First-principles data

| crystal | symmetry | case | theory | formation energy [eV] |
|---|---|---|---|---|
| Al12MoWTi2 | I4/mmm, tetragonal | neutral V_Al (next to 8 Al and 4 Ti), 32-atom host supercell, chemical potentials taken from the elemental phases | PET-OMAD-S (machine-learned potential) | 1.83 |
| Ga3Al3N5P | P3m1 | neutral Al interstitial, 36-atom cell, from the pure elements | PBEsol | 3.14 |